DFT results

HfZrSn2O8 (Pmmm) was studied in PBE, where its calculated density equals 6.868 g/cc, its mean nearest-neighbour (NN) spacing equals 2.099 Å, its unit-cell parameter a equals 3.239 Å, its b-axis length equals 6.876 Å, its unit-cell parameter c equals 6.895 Å and its mean distance d_avg of the 6 nearest atoms from the Sn site equals 2.100 Å.